Simulation summary

LDA run on Cd3ZnS3Te in No. 8 (remark: doubtful: it includes the strain energy of another functional's geometry) finished: formation energy per atom = -0.5 eV atom⁻¹
MACE-MPA-0 (machine-learned potential) run on cubic K2IrBr6 finished: formation energy per atom = -1.1 eV atom⁻¹
PBEsol run on Y2TiInN in No. 123 finished: formation energy per atom = -1.0 eV atom⁻¹
LDA run on Cu2Pd3O8 in Imm2 (remark: doubtful: it includes the strain energy of another functional's geometry) finished: formation energy per atom = -0.6 eV atom⁻¹